compound & symmetry & system & method & result \\
\hline
Al4Ni2Mn & R-3m & - & r2SCAN+rVV10 & density of states within about 0.4 eV of the Fermi level 0.380 states/eV per atom; spin polarisation near the Fermi level -14.87 %; largest spin moment on one atom 3.346 μB \\
Co9ThSi2 & I4_1/amd & neutral Si vacancy, supercell size: 24 atoms & GGA-PBEsol & density of states within about 0.4 eV of the Fermi level 1.259 states/eV per atom; spin polarisation near the Fermi level -48.74 %; net spin moment of the cell 19.58 μB; largest spin moment on one atom 1.336 μB \\